Computed values

compound	space group	method	remark	enthalpy of formation [eV atom⁻¹]
AgCu2Ga	P-6m2	PET-OMAD-S (machine-learned potential)	-	0.0
Na₃H₂F	Immm, No. 71	HSE06	-	-1.1
Sc₆AsPS₄	C2/m, No. 12	LDA	doubtful: it includes the strain energy of another functional's geometry	-1.9
Sn₂Cu₂AuAg₃	Amm2, No. 38	LDA	-	0.0
ordered Sn₀.₂Si₀.₈	C2/m, No. 12	HSE06	-	0.1
Rh₂Zr	Fd-3m, No. 227	LDA	doubtful: it includes the strain energy of another functional's geometry	-0.6
Zn₃AgIr₂	Cmmm, No. 65	LDA	-	-0.2
AgBa₄As	P2/m, No. 10	SOGGA	doubtful: it includes the strain energy of another functional's geometry	-0.4